Computed values

At the r²SCAN level, rhombohedral Pd2Te3 in R-3, #148 shows a nearest neighbours (Pd–Te) of 2.71 Å. At the r²SCAN level, orthorhombic Sc8RuSn2 in Immm, #71 shows a nearest neighbours (Sc–Ru) of 2.54 Å, a nearest neighbours (Sc–Sn) of 3.11 Å and a nearest neighbours (Sc–Sc) of 3.16 Å. At the r²SCAN level, orthorhombic BaLaMg4Pt2 in Amm2, #38 shows a nearest neighbours (Mg–Pt) of 2.76 Å, a nearest neighbours (Ba–Pt) of 3.08 Å and a nearest neighbours (La–Pt) of 3.17 Å. According to r²SCAN, tetragonal Ca5Mg4Ga in P4/mmm, #123 has a nearest neighbours (Ca–Ga) of 3.22 Å and a nearest neighbours (Ca–Mg) of 3.41 Å. According to r²SCAN, Ag3(AsO4)2 in P-1 has a nearest neighbours (As–O) of 1.66 Å and a nearest neighbours (Ag–O) of 2.04 Å. According to r²SCAN, LaIrZn2 in Cmcm has a nearest neighbours (Ir–Zn) of 2.62 Å and a nearest neighbours (La–Ir) of 2.76 Å. At the r²SCAN level, rhombohedral YHfAs2 in R-3m, #166 shows a nearest neighbours (Hf–As) of 2.73 Å and a nearest neighbours (Y–As) of 2.86 Å. According to r²SCAN, Ni2CuAgN in P4/mmm has a nearest neighbours (Ni–N) of 1.88 Å, a nearest neighbours (Cu–N) of 1.97 Å and a nearest neighbours (Cu–Ag) of 2.66 Å. According to r²SCAN+rVV10, orthorhombic CsNd2CuS4 in Cmcm, #63 has a nearest neighbours (Cu–S) of 2.34 Å, a nearest neighbours (Nd–S) of 2.77 Å and a nearest neighbours (Cs–S) of 3.37 Å. At the r²SCAN level, PrFeSb3 in Pbcm shows a nearest neighbours (Fe–Fe) of 2.56 Å, a nearest neighbours (Fe–Sb) of 2.61 Å, a nearest neighbours (Sb–Sb) of 3.01 Å and a nearest neighbours (Pr–Sb) of 3.24 Å. According to r²SCAN+rVV10, monoclinic NaBa2CeSe4 in P2/m, #10 has a nearest neighbours (Ce–Se) of 2.98 Å, a nearest neighbours (Na–Se) of 3.06 Å and a nearest neighbours (Ba–Se) of 3.22 Å. According to r²SCAN+rVV10, monoclinic C4H12Br4PtS2 in P2_1/c, #14 has a nearest neighbours (C–H) of 1.09 Å, a nearest neighbours (C–S) of 1.79 Å, a nearest neighbours (Pt–S) of 2.37 Å and a nearest neighbours (Pt–Br) of 2.49 Å.